Task: estimate the harmonic transition-state theory on rev-vdW-DF2 result for Cl loss from SiH2Cl2* to give SiH2Cl* and Cl* on the Si-terminated (110) facet of Mo3Si already carrying 17.7 Mo adatoms per nm² (supercell area of 1.35 nm²) (remark: this method missed its lab check on clean surfaces' barriers; an adsorbed state may be short-lived; it may split as it lands; may be too fast, as any rise to the separated fragments isn't counted; a reactant or product has no intact minimum; further bonds break past the saddle).
Answer: log10 of the forward rate constant in s⁻¹ (200 °C) 12.4, log10 of the forward rate constant in s⁻¹ (300 °C) 12.5 and log10 of the forward rate constant in s⁻¹ (400 °C) 12.5

Task: estimate the DD-r2SCAN result for the Pt_{i} defect in α-Al2O3 (total magnetic moment 1 μB for q = +1 and 0 μB for q = 0) (remark: one vibration describes it poorly; such barriers missed their lab check, and real ones can be far lower).
Answer: Marcus capture barrier (hole capture at charge 0) 1.06 eV

Q: What does LAK on r2SCAN geometries give for an O atom (bonded to 4 In; 2.93 Å from the defect) at interstitial H (charge -1; as H on metal; nearest metals In at 1.8 Å, In at 2.7 Å, Zn at 2.9 Å, In at 2.9 Å and Zn at 3.5 Å) in a-In-Zn-O (cation ratio In:Zn = 1:1) (remark: such values missed their lab check; a learned potential made the glass; the structure isn't a minimum in HSE06; usually not the lowest form at this charge)?
A: The quadrupole coupling C_Q of ¹⁷O is 1.57 MHz.

Q: What does r2SCAN meta-GGA give for an O vacancy with added F near the interface of amorphous ZrO2 on amorphous SiO2 (0.3 Å into the amorphous ZrO2 from interface 1) (remark: one site in one model; not checked against measurements)?
A: The binding energy (positive if bound) relative to interstitial F 4.9 Å into the amorphous SiO2 (Fermi level at the CBM of amorphous ZrO2) is 0.62 eV.

Q: What does optB88-vdW//rev-vdW-DF2 give for the surface step Si3H8* + Br* → SiH3SiH2SiH2* + HBr* on the Si-terminated (112) surface of tetragonal WSi2 with 6.4 pre-adsorbed Br per nm² (supercell area of 1.24 nm²) (remark: the same calculation in rev-vdW-DF2 missed its lab check on clean surfaces' barriers; the layer has a lower arrangement that the search missed; the barrier may be too high, as the path starts above the reactants' lowest state; the surface itself rearranges; the layer rearranges into a higher form than its reference, and a lower one may exist)?
A: The energy of the transition state less that on the clean surface, both relative to the gas is 1.58 eV.

Task: estimate the HSE06 hybrid DFT result for the La_{Zr} defect in HfZrO4 (space group Pc) (polar orthorhombic phase, Hf and Zr in alternate (001) planes, charge +1, spin 1, about C1 symmetry, nucleus: Zr with 7 O at 2.02 to 2.28 Å, 7.23 Å from the atom with the most spin) (remark: a lower, rearranged state exists; the defect's images may have set the spin's place; the isotropic part lacks core polarization).
Answer: axial ⁹¹Zr hyperfine coupling b (A∥ = a + 2b) -0.41 MHz

Task: estimate the ωB97X-D3(BJ) result for the transition state for the gas-phase protolysis reaction RhF5I + HI → RhF4I2 + HF (2S+1 = 4).
Answer: Rh-F distance (breaking bond) 1.92 Å, Rh-F Mayer bond order (breaking bond) 0.62, H-I distance (breaking bond) 1.71 Å, H-I Mayer bond order (breaking bond) 0.76, Rh-I distance (forming bond) 2.59 Å and Rh-I Mayer bond order (forming bond) 0.82

Q: What does RPBE//rev-vdW-DF2 give for SiH3CH3* → CH3* + SiH3* on Si-terminated NbSi2(10-12) with 3.9 N(CH3)2 nm⁻² preadsorbed (supercell area of 1.53 nm²) (remark: not checked against measurements; an adsorbed state may be short-lived)?
A: The reaction energy (each species adsorbed separately) is 0.90 eV.

Task: estimate the HSE06 on r2SCAN geometries result for an O atom (bonded to 1 In and 3 Zn; 3.13 Å from the defect) at interstitial H (charge -1; as a hydroxyl; nearest metals Zn at 2.5 Å, Zn at 2.6 Å, Zn at 2.6 Å, Zn at 2.6 Å and In at 2.7 Å) in a-In–Ga–Zn–O with cation ratio In:Ga:Zn = 1:1:2 (remark: such values missed their lab check; a learned potential made the glass; it may ionize in a larger cell; metals trap two of the electrons, and in HSE06 such forms are almost never as stable as charge +1; includes a lasting rearrangement of the glass).
Answer: quadrupole coupling C_Q of ¹⁷O 2.69 MHz

Q: What does HSE06-D3(BJ)//r2SCAN+rVV10 give for the reaction Ga(acac)* + F* + Hacac(g) → Ga(acac)2* + HF(g) at a top Ga atom (originally bonded to 6 F) on GaF3(01-12) (6-fold coordinated site) (2.01 nm² supercell) (remark: not checked against measurements; a state may be metastable)?
A: The reaction energy of the ligand's uptake is -0.24 eV.

Q: What does HSE06 hybrid DFT give for Sn on Ga's site next to a vacancy of O in beta-Ga2O3 (space group C2/m) (on the Ga site with 6 O neighbours at a mean 2.00 Å and the O site with 4 Ga neighbours at a mean 2.01 Å, net spin 1 μB at charge +2 and 0 μB at charge +1, in a metastable form at charge +2 and +1) (remark: one charge is never the lowest (negative U); the pair isn't bound at some charges; such values missed their lab check)?
A: The emission width at 0 K (electron capture at charge +2) is 0.44 eV.

Q: What does r2SCAN+rVV10 give for an N atom (in a molecule with no bond to the surface; bonded to 2 H and Si; accepting an H bond from O, donating an H bond to O) of intact adsorbed SiMe3(NH2) on α-cristobalite SiO2(101) with 4.9 single silanols per nm² (coverage 0.61 per nm²)?
A: The bond length N-H is 1.02 Å, the bond length N-Si is 1.77 Å, the hydrogen-bond length from H to its acceptor (accepted from O) is 1.61 Å, the hydrogen-bond length from H to its acceptor (donated to O) is 2.25 Å and the height above the adsorbate-free surface's top heavy atom is 1.6 Å.

Task: estimate the ωB97X-D3(BJ) result for an intermediate of the gas-phase ligand exchange Pt(CH3)3Cp + Zn(C2H5)2 → Pt(C2H5)(CH3)2Cp + Zn(C2H5)(CH3) (on the singlet surface, new bonds made with the old ones still present).
Answer: Pt-C distance (bond that the reaction breaks) 2.27 Å, Pt-C Mayer bond order (bond that the reaction breaks) 0.55, Zn-C distance (bond that the reaction breaks) 2.34 Å, Zn-C Mayer bond order (bond that the reaction breaks) 0.39, Pt-C distance (bond that the reaction forms) 2.16 Å and Pt-C Mayer bond order (bond that the reaction forms) 0.45

Q: What does LAK on r2SCAN geometries give for an In atom (with a share of the trapped electrons; neighbours O at 2.13, 2.25, 2.26 and 2.40 Å; nearest metal In at 2.89 Å; 1.94 Å from the defect) at an O vacancy with one H 3.7 Å away (charge -1; as H on metal; the missing O was bonded to 3 In; the metals nearest to the vacant site are In at 1.9 Å, In at 2.0 Å, In at 2.4 Å, In at 2.7 Å and Zn at 4.0 Å) in a-In-Zn-O (cation ratio In:Zn = 5:1) (remark: such values missed their lab check, which had only other elements; a learned potential made the glass; the structure isn't a minimum in HSE06; it may ionize in a larger cell; metals trap two of the electrons, and in HSE06 such forms are almost never as stable as charge +1)?
A: The quadrupole coupling C_Q of ¹¹⁵In is -234 MHz and the field-gradient asymmetry η is 0.73.

Task: estimate the G0W0@ωB97X-D3(BJ)//ωB97X-D3(BJ) result for gaseous GaH(NH3) (name: amminehydridogallium).
Answer: binding energy of occupied level 1 (counted from the highest, with levels of like energy grouped) 7.3 eV

Task: estimate the harmonic transition-state theory on RPBE//rev-vdW-DF2 result for the reaction SiH4* + Br* → SiH3* + HBr* on Si-terminated hexagonal MoSi2(10-11) (remark: the surface itself rearranges).
Answer: log10 of the forward rate constant in s⁻¹ (200 °C, per site at unit coverages) -6.8, log10 of the forward rate constant in s⁻¹ (300 °C, per site at unit coverages) -3.6 and log10 of the forward rate constant in s⁻¹ (400 °C, per site at unit coverages) -1.3

Task: estimate the r2SCAN+rVV10 result for a shorted capacitor of polar (Pca21) ZrO2 (001) between Mo(110) electrodes (8 cation planes thick, bcc Mo strained to fit the film, abrupt single-domain model, polarization counted from cubic fluorite, with 1/2 N added for each outermost cation at its top interface, polarized toward the top interface, at the interface that the polarization points away from) (remark: not checked against measurements).
Answer: areal density of contacts from the film's O to the electrode's Mo 18.8 per nm², shortest length of contacts from the film's O to the electrode's Mo 2.07 Å, mean length of contacts from the film's O to the electrode's Mo 2.18 Å, areal density of contacts from the film's Zr to the electrode's Mo 27.5 per nm², shortest length of contacts from the film's Zr to the electrode's Mo 2.92 Å and mean length of contacts from the film's Zr to the electrode's Mo 3.43 Å

Q: What does rev-vdW-DF2 give for the elementary step SiH3CH3* → SiH2CH3* + H* on RuSi(110) (CsCl structure, Ru/Si termination) precovered with 7.2 Cl nm⁻² (supercell area of 0.97 nm²) (remark: this method missed its lab check on clean surfaces' barriers; the layer rearranges into a higher form than its reference, and a lower one may exist; the surface itself rearranges)?
A: The activation barrier from the adsorbed reactant is 0.55 eV.

Q: What does PBEsol on HSE06 geometries give for the Re_{Ga} defect in wurtzite GaN (charge +3, spin 1/2, about Cs symmetry, nucleus: Ga with 4 N at 1.91 to 2.05 Å, 3.28 Å from the atom with the most spin, mean of 4 alike) (remark: the isotropic part lacks core polarization)?
A: The isotropic ⁶⁹Ga hyperfine coupling a is 70.9 MHz and the axial ⁶⁹Ga hyperfine coupling b (A∥ = a + 2b) is 6.52 MHz.

Task: estimate the RPBE on r2SCAN geometries result for Os on Hf's site in HfB2 (space group P6/mmm) (remark: not checked against measurements; may not be converged with the cell's size).
Answer: solution energy (against bulk Os and bulk Hf) 5.08 eV

Q: What does r2SCAN with semicore states give for a Ga atom (bonded to 4 O at 1.80 to 1.85 Å) in a-In-Ga-O (cation ratio In:Ga = 1:5) (non-defective cell, melt-quench realization 4) (remark: such values missed their lab check; a learned potential made the glass)?
A: The quadrupole coupling C_Q of ⁷¹Ga is 5.2 MHz.

Task: estimate the r2SCAN meta-GGA result for MgZnO2 in space group Pmc2₁ doped to 2.6×10²¹ cm⁻³ with Nb on the Zn sublattice (12.5% of sites) (ordered-alloy crystal, periodically repeated neutral dopant, fixed undoped r2SCAN cell, mirror-only (m) site, no spin–orbit coupling) (remark: not checked against measurements; the host is distorted throughout the cell; another form is close in energy, and other methods may prefer it).
Answer: magnetic moment per dopant 1 μB, magnetic moment on Nb 0.78 μB and magnetic moment on Nb's neighbors 0.03 μB

Q: What does finite-field PBEsol give for those unreacted O-H bonds that were held in place (2 per cell) around the step O-H* + MoO2Cl2 → O-MoO2Cl* + HCl on hydroxylated (-111) surface of monoclinic ZrO2 with 4.5 bridging OH groups per nm² (1.3 nm² surface cell) (remark: not checked against measurements; the product may have lower forms; each bond is taken as a local mode)?
A: The summed infrared intensity of their stretches (after the step, field normal to the surface) is 6 km/mol.

Q: What does r2SCAN meta-GGA give for B on Be's site in wurtzite BeO (space group P63mc) (net spin 1 μB at charge -2 and 0 μB at charge -3, in a metastable form at charge -3) (remark: it has rearranged away from the named sites; one charge is never the lowest (negative U); such barriers missed their lab check, and real ones can be far lower)?
A: The classical capture barrier from the configuration-coordinate curves (electron capture at charge -2) is 0.14 eV and the Marcus capture barrier (electron capture at charge -2) is 0.12 eV.